DFT results

r²SCAN run on PrCdGa (P-62m) finished: shear elastic modulus = 43 GPa, Young's modulus E = 106 GPa